free-standing (110) slab of tetragonal (P42/nmc) HfO2 with 8 cation layers, 2 oxygen per 26 Å² of each face exchanged for 2 fluorine apiece, indices for lattice parameters 3.6, 3.6 and 5.2 Å | r2SCAN+rVV10 (remark: not checked against measurements; it may have no barrier to the lower form; only metastable) | spacing between cation layers 7 and 8 (counted from the face with the higher vacuum level): 2.665 Å
V_O near the a-HfO2/a-InGaZnO4 interface, 6.4 Å from interface 1 in a-InGaZnO4, coordinated by 1 Ga, 2 In and 1 Zn | HSE06 hybrid DFT (remark: one site in one model; this method missed its lab check) | isotropic Zn-67 hyperfine coupling of the atom with the most spin (charge state +1): 467.5 MHz